CoNi2Si6 in #71, (001) plane strained biaxially by +1.5%; SevenNet-0 (machine-learned potential); volume: 13.3 Å³/atom
PbGeO2 in P4mm; GGA-PBE (remark: doubtful: it includes the strain energy of another functional's geometry); energy of formation: -1.05 eV/atom